Calculated properties

compound; system; theory; result
gaseous SiMe3(OMe)⁺; doublet, cation of: methoxytrimethylsilane; ωB97X-D3(BJ); "max. Hirshfeld spin population per Me ligand 0.63; Hirshfeld spin population on the methoxy ligand 0.15"
gaseous GeMe3Cl⁺; doublet, cation of: chlorotrimethylgermane; ωB97X-D3(BJ); "max. Hirshfeld spin population per Me ligand 0.66; integrated spin density on the Cl atom (Hirshfeld partitioning) 0.08"
gaseous GeMe3(NCO)⁺; doublet, cation of: (isocyanato)trimethylgermane; ωB97X-D3(BJ); "max. Hirshfeld spin population per Me ligand 0.65; Hirshfeld spin population on the isocyanato ligand 0.12"
gaseous AlMe3(SMe2)⁺; doublet, cation of: (dimethyl sulfide)trimethylaluminium; ωB97X-D3(BJ); "max. Hirshfeld spin population per Me ligand 0.77; Hirshfeld spin population on the dimethyl sulfide ligand 0.01"
gaseous SiMe2Cl2⁺; doublet, cation of: dichlorodimethylsilane; ωB97X-D3(BJ); "max. Hirshfeld spin population per Me ligand 0.62; Hirshfeld spin population on each Cl atom 0.08"